Simulation summary

When the N_O defect in ordered Hf0.5Zr0.5O2 (space group Pc) (O site, 2 Hf + 2 Zr neighbours at a mean 2.19 Å, net moment 1 μB at charge +4 and 0 μB at charge +3) is calculated with DFT (r2SCAN) (remark: it has rearranged away from the named sites; one charge is never the lowest (negative U); such energies were too low in their lab check), the vertical luminescence energy for conduction-band electron capture, initial defect charge +4 is 2.78 eV.